Computed values

According to PBE, Br2Cu4La5Os4 (No. 164) has a net moment of 0.00 μB per atom. According to r2SCAN, Na5O12Pu3 (No. 148) has a net moment of 0.25 μB per atom. At the PBE level, F6LiTa (No. 225) shows a net moment of 0.00 μB per atom. According to r2SCAN, AlO6PSn2 (No. 163) has a net moment of 0.00 μB per atom.